Calculated properties

RPA on r2SCAN's orbitals gives an added silver atom in amorphous silicon oxycarbide with 9% C and no H (+1 charge state, average over supercells) (remark: not checked against measurements; the glass is a bond-switching model; from 1 of 3 cells) a correction to the r2SCAN barrier for migrating 10 Å from the lowest-energy site of -0.03 eV.